Calculated properties

With HSE06, we obtain for ZrBi<sub>3</sub>Ag<sub>3</sub>S<sub>8</sub> (R-3m) (remark: doubtful) an electron effective mass of 0.26 m_e. With r2SCAN, we obtain for AlIrNbLi (F-43m) (remark: doubtful: the gap is so narrow that the bands may be inverted) an electron effective mass of 0.26 m_e. Calculations on Pb2SnSTe2 (P-3m1) with r2SCAN yield an electron effective mass of 0.15 m_e. Calculations on Hg<sub>2</sub>SnCdSe<sub>4</sub> (Pmn2<sub>1</sub>) with r2SCAN yield an electron effective mass of 0.40 m_e. With rVV10, we obtain for In<sub>2</sub>SSe<sub>2</sub> (C2/m) an electron effective mass of 0.10 m_e. Calculations on Ga<sub>8</sub>S<sub>8</sub>TeSe<sub>3</sub> (Pmm2) with r2SCAN yield an electron effective mass of 0.47 m_e. With HISS, we obtain for SnGa<sub>2</sub>I<sub>6</sub> (R3) (remark: doubtful) an electron effective mass of 0.52 m_e. With N12, we obtain for an isolated sheet of Ga<sub>6</sub>Te<sub>4</sub>SeS (Cm) (1-layer-thick film) an electron effective mass of 0.38 m_e. With WC, we obtain for Al<sub>2</sub>CaO<sub>4</sub> (P2<sub>1</sub>/m) (remark: doubtful) an electron effective mass of 1.38 m_e. Calculations on Cd<sub>8</sub>TeSe<sub>4</sub>S<sub>3</sub> (P3m1) with r2SCAN yield an electron effective mass of 0.11 m_e. With r2SCAN, we obtain for MgAs<sub>2</sub>P<sub>2</sub> (P2<sub>1</sub>/c) an electron effective mass of 0.38 m_e. With r2SCAN, we obtain for BaSeAsPO8 (Cm) an electron effective mass of 0.88 m_e. With r2SCAN, we obtain for Rb2CdCl2Br2 (I4/mmm) an electron effective mass of 0.46 m_e. Calculations on Zr<sub>3</sub>Sr<sub>2</sub>O<sub>8</sub> (C2/m) with LDA yield an electron effective mass of 1.26 m_e. Calculations on MgCd2SSe2 (Cmc21) with PBEsol yield an electron effective mass of 0.14 m_e. With PBEsol, we obtain for Tl<sub>3</sub>AsSe<sub>2</sub>S (Cm) an electron effective mass of 0.29 m_e. With HSE06, we obtain for Ga2SSeTe (Cm) an electron effective mass of 0.22 m_e. With SOGGA, we obtain for Li<sub>2</sub>SeO<sub>4</sub> (P4<sub>1</sub>22) an electron effective mass of 0.77 m_e. With r2SCAN, we obtain for Ag<sub>2</sub>BeSiSe<sub>4</sub> (I-4) an electron effective mass of 0.17 m_e. With rVV10, we obtain for ScSbSe<sub>2</sub>Te (Cm) an electron effective mass of 0.49 m_e. Calculations on Al<sub>4</sub>LuLa<sub>3</sub>O<sub>12</sub> (Im-3m) with HISS yield an electron effective mass of 0.44 m_e. Calculations on FrSnAs (P63mc) with r2SCAN+rVV10+SOC yield an electron effective mass of 0.23 m_e. With r2SCAN, we obtain for In<sub>3</sub>AlAg<sub>4</sub>Se<sub>8</sub> (C2) an electron effective mass of 0.09 m_e. With LDA, we obtain for RbCs<sub>3</sub>Ge<sub>2</sub>Cl<sub>6</sub>Br<sub>2</sub> (Amm2) an electron effective mass of 0.27 m_e.